{"compound": "MgSc3Ir2", "space_group": "P4/mmm", "system": "(1 1 0) facet, 4.4 Å thin film", "method": "HSEsol+SOC", "density of states N(E) averaged over approximately EF ± 0.2 eV [states/eV per atom]": 0.615}
{"compound": "NpOSe", "space_group": "P4/nmm", "system": "(100) surface, 7.6 Å film", "method": "SOGGA", "remark": "doubtful", "density of states N(E) averaged over approximately EF ± 0.2 eV [states/eV per atom]": 2.038, "degree of spin polarisation around EF [%]": 100}
{"compound": "YCuAs2", "space_group": "I4/mmm", "system": "(1 0 0) facet, 7.7 Å thin film", "method": "DFT-PBEsol", "density of states N(E) averaged over approximately EF ± 0.2 eV [states/eV per atom]": 0.389}
{"compound": "Rh8In", "space_group": "I4/mmm", "method": "DFT (LDA)", "density of states N(E) averaged over approximately EF ± 0.2 eV [states/eV per atom]": 1.559}
{"compound": "MoAl", "system": "thin film exposing the (100) face, t ≈ 8 Å, outermost Al atoms replaced with Ti", "method": "DFT-r2SCAN", "density of states N(E) averaged over approximately EF ± 0.2 eV [states/eV per atom]": 0.759}
{"compound": "Ba2Au3", "space_group": "R-3m", "method": "PBEsol+D3", "density of states N(E) averaged over approximately EF ± 0.2 eV [states/eV per atom]": 0.515}
{"compound": "NiCu", "space_group": "P63/mmc", "system": "(10-10) facet, 4.3 Å thin film", "method": "DFT-r2SCAN", "density of states N(E) averaged over approximately EF ± 0.2 eV [states/eV per atom]": 0.852, "degree of spin polarisation around EF [%]": -60.50, "largest local spin magnetic moment μ_spin [μB]": 0.749}
{"compound": "LaZnRhGe2", "space_group": "I-4m2", "method": "DFT-HSE06", "density of states N(E) averaged over approximately EF ± 0.2 eV [states/eV per atom]": 0.375}
{"compound": "Mg2ZrTi", "space_group": "P4mm", "system": "(1 1 0) facet, 8.4 Å thin film", "method": "DFT-PBEsol", "density of states N(E) averaged over approximately EF ± 0.2 eV [states/eV per atom]": 1.179}
{"compound": "Zr3MnAl3Si2", "space_group": "P-62m", "method": "N12", "density of states N(E) averaged over approximately EF ± 0.2 eV [states/eV per atom]": 0.474}
{"compound": "SrCu2AsSb", "space_group": "P4/nmm", "method": "HSEsol", "density of states N(E) averaged over approximately EF ± 0.2 eV [states/eV per atom]": 0.324}
{"compound": "MoPt5", "space_group": "P-62m", "system": "(10-10) facet, 8.3 Å thin film", "method": "DFT-r2SCAN", "density of states N(E) averaged over approximately EF ± 0.2 eV [states/eV per atom]": 1.150}
{"compound": "ZrTi5C6", "space_group": "C2/m", "system": "(0 1 0) facet, 13.9 Å thin film", "method": "r2SCAN+SOC", "density of states N(E) averaged over approximately EF ± 0.2 eV [states/eV per atom]": 0.289}
{"compound": "Mg2Sc2Ag3", "space_group": "R-3m", "system": "(10-11) facet, 8.1 Å thin film", "method": "r2SCAN+SOC", "density of states N(E) averaged over approximately EF ± 0.2 eV [states/eV per atom]": 0.676}
{"compound": "HfRu2Si2", "space_group": "I4/mmm", "system": "(1 0 0) facet, 8.1 Å thin film", "method": "DFT-HSE06", "density of states N(E) averaged over approximately EF ± 0.2 eV [states/eV per atom]": 0.337}
{"compound": "Ti2InS", "space_group": "R3m", "method": "DFT-HSE06", "density of states N(E) averaged over approximately EF ± 0.2 eV [states/eV per atom]": 0.524, "average electron speed at the Fermi level [10⁵ m/s]": 3.646}
{"compound": "HfTi2Al2", "system": "thin film exposing the (100) face, slab thickness of about 7 Å, indexed in the ordered cell, Al atoms nearest the surface replaced with In", "method": "MS1", "density of states N(E) averaged over approximately EF ± 0.2 eV [states/eV per atom]": 1.010}
{"compound": "MnAl4", "system": "(110) film, about 9 Å thick ({210} on the underlying cubic axes), with Ga for the outermost Al", "method": "DFT-PBEsol", "density of states N(E) averaged over approximately EF ± 0.2 eV [states/eV per atom]": 0.542, "degree of spin polarisation around EF [%]": -0.80, "largest local spin magnetic moment μ_spin [μB]": 1.883}
{"compound": "ZrV2Ru3", "space_group": "P4/mmm", "method": "rev-vdW-DF2", "density of states N(E) averaged over approximately EF ± 0.2 eV [states/eV per atom]": 0.972}
{"compound": "ScTiCo2", "space_group": "P4/mmm", "system": "(1 1 0) facet, 4.2 Å thin film", "method": "PBEsol+SOC", "density of states N(E) averaged over approximately EF ± 0.2 eV [states/eV per atom]": 1.068, "largest local spin magnetic moment μ_spin [μB]": 0.002}
{"compound": "Ag3In2Sn2", "space_group": "C2/m", "method": "r2SCAN+SOC", "density of states N(E) averaged over approximately EF ± 0.2 eV [states/eV per atom]": 0.312}
{"compound": "RhPt3", "space_group": "I4/mmm", "system": "(1 0 0) facet, 7.8 Å thin film", "method": "r2SCAN+SOC", "density of states N(E) averaged over approximately EF ± 0.2 eV [states/eV per atom]": 1.486}
{"compound": "ScZr4N5", "system": "(110) film, about 10 Å thick ({210} on the underlying cubic axes), with O for the outermost N", "method": "DFT-PBEsol", "density of states N(E) averaged over approximately EF ± 0.2 eV [states/eV per atom]": 0.445}
{"compound": "Ta2W3Mo2", "system": "(10-11) film, about 11 Å thick (on the ordered crystal's own axes)", "method": "vdW-DF3-opt1", "density of states N(E) averaged over approximately EF ± 0.2 eV [states/eV per atom]": 0.728}